At the r2SCAN level, LuOs (space group Fm-3m) (no spin) shows a volume per atom of 21.3 Å³ per atom.
At the r2SCAN level, Li6SrON2 (space group P-6m2) shows a ΔE_f of -0.91 eV/atom.
According to HSEsol, NaYSiS4 (space group Ama2) has a calculated band gap of 3.57 eV.
At the r2SCAN level, TlMnSe2 (space group R-3m) shows a highest magnetic moment on any atom of 4.05 Bohr magnetons, a spontaneous magnetization of 0.49 T, an abs(P(E_F)) of 87 % and an E(lowest non-FM order) − E(FM) of 28 meV per magnetic atom.
At the r2SCAN level, LuMoB4 (space group Cmmm) shows a crystallographic density D_x of 8.49 g/cm3, a cohesive energy of 6.46 eV/atom and a N(E_F) of 0.049 per eV per atom.
At the r2SCAN+U level, Rb2NiFeO4 (space group Pc) shows a volume per atom of 16.7 Å³ per atom.
According to r2SCAN, CrO2 (space group Pbcn) has a ΔE_f of -2.15 eV/atom. Experimentally, CrO2 (P42/mnm) has a formation enthalpy of -139 kcal/mol (298 K).
At the r2SCAN level, BeCo2O4 (space group Fd-3m) shows a crystallographic density D_x of 5.62 g/cm3, an energy relative to the most stable decomposition products of 11 meV/atom and a cohesive energy of 5.30 eV/atom.
At the PBE level, LiEu4B3N6 (space group Im-3m) shows a ΔE_f of -1.09 eV/atom.
According to r2SCAN, CoTi3S6 (space group R-3) has a calculated band gap of 0.00 eV. Measurements on Co0.3333TiS2 (alloy) find a band gap of 0 eV (a metal, no gap).
According to r2SCAN, MnVO4 (space group Cmmm) has a crystallographic density D_x of 4.94 g/cm3, a cohesive energy of 5.54 eV/atom and a N(E_F) of 0.318 per eV per atom.
According to PBE, Sc2BeC2 (space group I4/mmm) has a calculated band gap of 0.00 eV.
At the PBE level, NaLi3Si4 (space group Cc) shows a volume per atom of 17.0 Å³ per atom.
At the r2SCAN level, UN (space group R-3m) shows an incompressibility of 189 GPa. In experiments on UN (Fm-3m), the bulk modulus is 200 GPa.
At the r2SCAN level, CuCr2Se2SCl (space group P41) shows a highest magnetic moment on any atom of 2.86 Bohr magnetons, a spontaneous magnetization of 0.52 T and an E(lowest non-FM order) − E(FM) of 15 meV per magnetic atom.
According to r2SCAN+U, MnO2 (space group Pbca) has a crystallographic density D_x of 5.00 g/cm3. When MnO2 (pyrolusite, P42/mnm) is measured, the density is 5 g/cm³.
At the r2SCAN level, LuHfN2 (space group R-3m) shows a net spin moment of 0.00 Bohr magnetons per atom.
According to r2SCAN, LiMn2Te2I (space group Cmc2_1) has a crystallographic density D_x of 4.27 g/cm3 and a cohesive energy of 3.09 eV/atom.
At the r2SCAN level, Th(SO4)(TeO3) (space group P2_1/c) shows a net spin moment of 0.00 Bohr magnetons per atom.
At the PBE level, ScMgAl (space group P-62m) shows a crystallographic density D_x of 2.51 g/cm3, an energy relative to the most stable decomposition products of 75 meV/atom, a cohesive energy of 3.24 eV/atom and a N(E_F) of 0.25 per eV per atom.
According to r2SCAN, Sc4Os3Ga5 (space group Amm2) has a ΔE_f of -0.59 eV/atom.
At the r2SCAN level, Sr3SiO5 (space group I4/mcm) shows a net spin moment of 0.00 Bohr magnetons per atom.
According to r2SCAN linear response, Mn2GeRuO6 (space group R3) (transition: Curie) has a θ_CW (linear response) of -267 K and an energy width of the spin-wave dispersion from a linear-response (LR) calculation of 309 meV.
At the r2SCAN level, K3Cu8S6 (space group C2/m) shows a crystallographic density D_x of 4.36 g/cm3, an energy relative to the most stable decomposition products of 16 meV/atom, a cohesive energy of 3.64 eV/atom and a N(E_F) of 0.34 per eV per atom. Experimentally, it has a density of 4.24 g/cm³ (monoclinic, X-ray density).